DFT results

Compound, Symmetry, Case, Theory, Theoretical band gap [eV]
MnCo2Pd4Pt, "Fmm2, No. 42", -, DFT (r2SCAN), 0.00
PbMg2ZnTe4, "Pmm2, No. 25", cell parameters taken from HgMg2ZnTe4, AM05, 0.85
Y2AsP, "P4/mmm, No. 123", -, hybrid DFT (HSE06), 0.00
MgHgSn2P4, I-4, -, rSCAN, 0.98
tantalum(IV) sulfide, "R-3m, No. 166", external pressure of 1 GPa, rev-vdW-DF2, 0.00
C8H12N4, P-1, -2.4% uniaxial strain along [001], SCAN0, 5.83
C32H34N2O2S2, P-1, at 4.5 GPa, DD-PBE0, 1.93
Ga5Al3TeSe7, P3m1, at 6 GPa, HSEsol, 0.61